Simulation summary

formula  system  theory  remark  1-standard-deviation spread of the In 3d XPS chemical shift over the 18 sites at which that atom is indium [eV]
amorphous In-Zn-O with In:Zn = 2:1  metal atom (of those within 4 Å) whose 1s level changes most at interstitial H (charge +1)  HSE06 ΔSCF on r2SCAN geometries  not checked against measurements; a learned potential made the glass; some sites include a lasting rearrangement of the glass  0.22